Calculated properties

compound & symmetry & system & theory & remark & result \\
\hline
NiSi(010) (clean surface, Pnma indexing, b = shortest axis) & - & Cl atom (in Cl3MoO; bonded to Mo) of reacted MoOCl4 (split into Cl3MoO (on Ni and Si) and Cl (on Si)), θ = 0.89 nm⁻² & RPBE ΔSCF on r2SCAN+rVV10 geometries & not checked against measurements; the thin slab distorts; the surface is metastable, as it has a lower form; other products may be lower & Cl 2p3/2 XPS chemical shift referenced to Cl bonded to Mo in the free MoOCl$_4$ molecule after addition of the adsorbate-free surface's work function -3.09 eV \\
amorphous In-Ga-Zn oxide (In:Ga:Zn = 2:1:2) & - & In atom (bonded to 5 O; to 6 O without the defect; 2.54 Å from the defect) at an O vacancy (charge +2; the missing O was bonded to 3 In; nearest metals In at 2.5 Å, In at 2.5 Å, In at 2.5 Å, In at 3.3 Å and Zn at 3.4 Å) & LAK on r2SCAN geometries & such values missed their lab check, which had only other elements; a learned potential made the glass; includes a lasting rearrangement of the glass; the sign means little, as η is near 1 & quadrupole coupling constant C_Q of ¹¹⁵In -294 MHz \\
(101) surface of α-cristobalite SiO$_2$ with a single-silanol density of 4.9 nm⁻² & - & Ga atom (in C4H10Ga; bonded to 2 C, and to 2 O of the surface) of the adsorbed product of the step O-H* + GaEt3 → O-GaEt2* + C2H6, θ = 0.61 nm⁻² & r2SCAN+rVV10 & the product may have lower forms & bond length d(Ga-C) 1.96 Å; shortest Ga–O bond length to the surface 1.89 Å; d$_{max}$(Ga–O_surf) 2.25 Å; height relative to the topmost heavy atom of the surface before adsorption 1.0 Å \\
InGaZnO$_4$ glass & - & reaction Ga-O + H2 → Ga-H + H-O of one molecule with one Ga-O bond, at one 1.86 Å bond picked as typical, with the attacked Ga bonded to 4 O, and the leaving O to 2 Ga, 1 Zn and 1 In at angles of 83°, 98° and 116° to the bond & PBE0-D3(BJ) on r2SCAN+rVV10 geometries & a learned potential made the glass; reducing the cations instead may be far more favourable; the attacked bond doesn't fully break & calculated electronic gap of the cell at k = 0 in the transition state (TS) 3.29 eV; calculated Γ-point band gap of the product supercell 3.54 eV \\
isolated neutral Ne–Na diatomic system & - & lowest state found, a positive value means Na is the positive end of the dipole & scalar-relativistic r2SCAN & - & electric dipole moment at an internuclear distance of 0.35 Å -0.62 D; electric dipole moment at an internuclear distance of 0.4 Å -0.82 D; electric dipole moment at an internuclear distance of 0.45 Å -0.94 D; electric dipole moment at an internuclear distance of 0.5 Å -1.01 D; electric dipole moment at an internuclear distance of 0.6 Å -1.60 D; electric dipole moment at an internuclear distance of 0.7 Å -1.72 D \\
amorphous 1:3:6 indium-gallium-zinc oxide & - & Zn atom (bonded to 4 O; to 5 O without the defect; 3.60 Å from the defect) at interstitial H (charge -1; as a hydroxyl; nearest metals Zn at 2.4 Å, Zn at 2.7 Å, In at 2.7 Å, In at 2.7 Å and In at 2.8 Å) & LAK on r2SCAN geometries & such values missed their lab check; a learned potential made the glass; metals trap two of the electrons, and in HSE06 such forms are almost never as stable as charge +1; includes a lasting rearrangement of the glass & nuclear quadrupole coupling constant C_Q of ⁶⁷Zn 56.1 MHz \\
alpha-Al$_2$O$_3$ & R$\bar{3}$c, rhombohedral & Sn substituting for Al & HSE06 & - & minimum Sn–O interatomic distance in charge state +1 1.96 Å; displacement of Sn from the lattice site in charge state +1 0.05 Å; minimum Sn–O interatomic distance in charge state -1 2.14 Å; displacement of Sn from the lattice site in charge state -1 0.42 Å \\
w-GaN:Sc with Sc at 33.3% of cation sites & - & Ga$_{32}$Sc$_{16}$N$_{48}$ SQS (one configuration), (0001) film strained biaxially by +2%, homogeneous +P to -P or reverse switching through the layered hexagonal structure & r2SCAN+rVV10 & this method missed its lab check; real films switch at far lower fields & ideal coercive field from the steepest point of the switching energy profile, forward 19.1 MV/cm; intrinsic coercive field for backward switching, from the steepest slope of the energy path 19.1 MV/cm \\